First-principles data

Cs2U2O6BrCl (Pm) by MACE-MPA-0 (machine-learned potential) -> Voigt–Reuss–Hill shear modulus 9.49 GPa, E_VRH 24.76 GPa, maximum zone-centre phonon frequency ω_max of the modelled cell 814.8 cm-1, formation energy referenced to the P21/m phases of CsUO3Cl and CsUO3Br 3.034 meV per atom, Poisson's ratio νH in the Hill approximation 0.305, longitudinal sound velocity vl (polycrystalline) 2.524 km/s
Sc2Zr3Ni2 (#12) by PET-OMat-S (machine-learned potential) -> Voigt–Reuss–Hill shear modulus 26.52 GPa, E_VRH 72.13 GPa, Poisson's ratio νH in the Hill approximation 0.360, longitudinal sound velocity vl (polycrystalline) 4.584 km/s, transverse wave speed cT in a polycrystalline solid 2.145 km/s, Debye temperature from elastic wave velocities 265.8 K
MoWS3 (#6) by SevenNet-l3i5 (machine-learned potential) -> Voigt–Reuss–Hill shear modulus 40.60 GPa, E_VRH 106.7 GPa, maximum zone-centre phonon frequency ω_max of the modelled cell 409.0 cm-1, formation energy referenced to the P21/m phases of Mo2S3 and W2S3 -2.426 meV per atom, Poisson's ratio νH in the Hill approximation 0.314, longitudinal sound velocity vl (polycrystalline) 4.469 km/s
SrRh2Zn (#166) by PET-MAD-S 1.6 (machine-learned potential) -> Voigt–Reuss–Hill shear modulus 35.98 GPa, E_VRH 93.15 GPa, elastic stiffness constant C11 211.5 GPa, elastic stiffness constant C12 78.70 GPa, elastic stiffness constant C13 16.06 GPa, elastic stiffness constant C33 103.1 GPa
HfSc7As4 (I-42m) by DFT (PBEsol) -> Voigt–Reuss–Hill shear modulus 59.54 GPa, E_VRH 148.1 GPa, maximum zone-centre phonon frequency ω_max of the modelled cell 312.9 cm-1, Poisson's ratio νH in the Hill approximation 0.244, longitudinal sound velocity vl (polycrystalline) 5.555 km/s, transverse wave speed cT in a polycrystalline solid 3.234 km/s
Mg4Ir2GeSi (#187) by PET-OMat-S (machine-learned potential) -> Voigt–Reuss–Hill shear modulus 62.61 GPa, E_VRH 156.2 GPa, elastic stiffness constant C11 223.4 GPa, elastic stiffness constant C12 103.4 GPa, elastic stiffness constant C13 48.39 GPa, elastic stiffness constant C33 132.2 GPa
Sr2RuH6 (#225) by r2SCAN meta-GGA -> Voigt–Reuss–Hill shear modulus 34.73 GPa, E_VRH 85.45 GPa, elastic stiffness constant C11 109.5 GPa, elastic stiffness constant C12 24.41 GPa, elastic stiffness constant C44 30.33 GPa, Poisson's ratio νH in the Hill approximation 0.230
NaAgPbSe2 (#13) by SevenNet-l3i5 (machine-learned potential) -> Voigt–Reuss–Hill shear modulus 7.69 GPa, E_VRH 20.35 GPa, maximum zone-centre phonon frequency ω_max of the modelled cell 254.1 cm-1, Poisson's ratio νH in the Hill approximation 0.323, longitudinal sound velocity vl (polycrystalline) 2.266 km/s, transverse wave speed cT in a polycrystalline solid 1.159 km/s
TiRuRhAl (#216) by PET-OMAD-S (machine-learned potential) -> Voigt–Reuss–Hill shear modulus 116.8 GPa, E_VRH 294.7 GPa, elastic stiffness constant C11 371.6 GPa, elastic stiffness constant C12 122.5 GPa, elastic stiffness constant C44 112.0 GPa, Poisson's ratio νH in the Hill approximation 0.261
CuIrRu8Ni6 (#12) by PET-OMat-S (machine-learned potential) -> Voigt–Reuss–Hill shear modulus 117.7 GPa, E_VRH 303.8 GPa, maximum zone-centre phonon frequency ω_max of the modelled cell 246.4 cm-1, formation energy referenced to the P2/m phases of CuRu4Ni3 and IrRu4Ni3 3.564 meV per atom, Poisson's ratio νH in the Hill approximation 0.291, longitudinal sound velocity vl (polycrystalline) 5.890 km/s
Cs4IrS2O2 (P-1) by r2SCAN meta-GGA -> Voigt–Reuss–Hill shear modulus 6.98 GPa, E_VRH 18.88 GPa, maximum zone-centre phonon frequency ω_max of the modelled cell 771.9 cm-1, highest spin magnetic moment among all atomic sites 0.434 Bohr magnetons, Poisson's ratio νH in the Hill approximation 0.352, longitudinal sound velocity vl (polycrystalline) 2.469 km/s
Rb2LiRhBr6 (#164) by SevenNet-l3i5+D3(BJ) (machine-learned potential) -> Voigt–Reuss–Hill shear modulus 4.28 GPa, E_VRH 11.73 GPa, elastic stiffness constant C11 29.51 GPa, elastic stiffness constant C12 12.21 GPa, elastic stiffness constant C13 5.45 GPa, elastic stiffness constant C33 29.83 GPa
Ti2NbC2N (#107) by PET-OMat-S (machine-learned potential) -> Voigt–Reuss–Hill shear modulus 165.9 GPa, E_VRH 412.0 GPa, elastic stiffness constant C11 490.5 GPa, elastic stiffness constant C12 184.5 GPa, elastic stiffness constant C13 131.7 GPa, elastic stiffness constant C33 519.7 GPa
HfNbTi2O8 (#65) by SevenNet-l3i5 (machine-learned potential) -> Voigt–Reuss–Hill shear modulus 85.75 GPa, E_VRH 225.6 GPa, Poisson's ratio νH in the Hill approximation 0.316, longitudinal sound velocity vl (polycrystalline) 7.354 km/s, transverse wave speed cT in a polycrystalline solid 3.817 km/s, Debye temperature from elastic wave velocities 561.2 K
WMo2Cr (#123) by DFT (PBEsol) -> Voigt–Reuss–Hill shear modulus 120.5 GPa, E_VRH 317.1 GPa, elastic stiffness constant C11 491.3 GPa, elastic stiffness constant C12 176.4 GPa, elastic stiffness constant C13 186.7 GPa, elastic stiffness constant C33 493.6 GPa
ordered Hf0.25Zr0.75S2 (#166) by SevenNet-l3i5+D3(BJ) (machine-learned potential) -> Voigt–Reuss–Hill shear modulus 22.20 GPa, E_VRH 56.76 GPa, elastic stiffness constant C11 120.4 GPa, elastic stiffness constant C12 34.40 GPa, elastic stiffness constant C13 15.96 GPa, elastic stiffness constant C33 50.79 GPa
MnSn4Se5 (#79) by MACE-MPA-0 (machine-learned potential) -> Voigt–Reuss–Hill shear modulus 15.37 GPa, E_VRH 41.05 GPa, elastic stiffness constant C11 83.63 GPa, elastic stiffness constant C12 23.08 GPa, elastic stiffness constant C13 19.44 GPa, elastic stiffness constant C33 84.00 GPa
Cu2ZnIn2Se2S3 (#8) by MACE-MPA-0 (machine-learned potential) -> Voigt–Reuss–Hill shear modulus 22.37 GPa, E_VRH 59.67 GPa, maximum zone-centre phonon frequency ω_max of the modelled cell 304.4 cm-1, formation energy referenced to the Cm phases of Cu2ZnIn2Se5 and Cu2ZnIn2S5 6.142 meV per atom, Poisson's ratio νH in the Hill approximation 0.334, longitudinal sound velocity vl (polycrystalline) 4.276 km/s
Mg2Ge2Sb3As (#5) by PET-OMat-S+D3(BJ) (machine-learned potential) -> Voigt–Reuss–Hill shear modulus 18.89 GPa, E_VRH 49.66 GPa, maximum zone-centre phonon frequency ω_max of the modelled cell 287.7 cm-1, formation energy referenced to the I-42d phases of MgGeAs2 and MgGeSb2 5.610 meV per atom, Poisson's ratio νH in the Hill approximation 0.315, longitudinal sound velocity vl (polycrystalline) 3.943 km/s
Hf8ZrTi3N4 (#12) by PET-MAD-S 1.6 (machine-learned potential) -> Voigt–Reuss–Hill shear modulus 73.09 GPa, E_VRH 186.8 GPa, maximum zone-centre phonon frequency ω_max of the modelled cell 599.4 cm-1, formation energy referenced to the Immm phases of Hf2TiN and Hf2ZrN 17.71 meV per atom, Poisson's ratio νH in the Hill approximation 0.278, longitudinal sound velocity vl (polycrystalline) 4.687 km/s
Zn3Hg4STe6 (#8) by PET-MAD-S 1.6 (machine-learned potential) -> Voigt–Reuss–Hill shear modulus 17.99 GPa, E_VRH 47.54 GPa, maximum zone-centre phonon frequency ω_max of the modelled cell 244.8 cm-1, Poisson's ratio νH in the Hill approximation 0.321, longitudinal sound velocity vl (polycrystalline) 3.143 km/s, transverse wave speed cT in a polycrystalline solid 1.612 km/s
W3Se3S2Te (#8) by PET-OMat-S+D3(BJ) (machine-learned potential) -> Voigt–Reuss–Hill shear modulus 34.59 GPa, E_VRH 85.72 GPa, maximum zone-centre phonon frequency ω_max of the modelled cell 399.2 cm-1, formation energy referenced to the Cm phases of W3S5Te and W3Se5Te 5.493 meV per atom, Poisson's ratio νH in the Hill approximation 0.239
IrNi6Cu2Ag3 (#71) by PET-OMat-S (machine-learned potential) -> Voigt–Reuss–Hill shear modulus 55.23 GPa, E_VRH 148.7 GPa, maximum zone-centre phonon frequency ω_max of the modelled cell 248.4 cm-1, formation energy referenced to the Immm phases of IrNi6Cu5 and IrNi6Ag5 41.48 meV per atom, Poisson's ratio νH in the Hill approximation 0.346, longitudinal sound velocity vl (polycrystalline) 4.694 km/s
LaC8 (#191) by MACE-MPA-0 (machine-learned potential) -> Voigt–Reuss–Hill shear modulus 90.72 GPa, E_VRH 238.2 GPa, elastic stiffness constant C11 604.3 GPa, elastic stiffness constant C12 115.0 GPa, elastic stiffness constant C13 44.74 GPa, elastic stiffness constant C33 364.0 GPa